Calculated properties

Al$_{5}$Ga$_{3}$PAs$_{7}$ (Pm), +1.6% [001] uniaxial strain, lateral dimensions fixed by DFT-HSE06 => mean distance to the nearest neighbour 2.446 Å, shortest distance from P to its first shell of neighbours 2.402 Å, longest distance from P to its first shell of neighbours 2.422 Å
BiCoRh$_{2}$ (I4/mmm), ferromagnetic alignment by DFT-HSE06 => calculated band gap 0.00 eV
V$_{2}$HfTe$_{4}$ (C2/m) by DFT-r2SCAN (remark: not the ground state; doubtful: it includes the strain energy of another functional's geometry) => formation energy -0.66 eV per atom
Ga$_{2}$ZnS$_{2}$TeSe (P1), uniaxial [001] strain of +1.6% by HSE06+BSE => median energy of the optical transitions 5.108 eV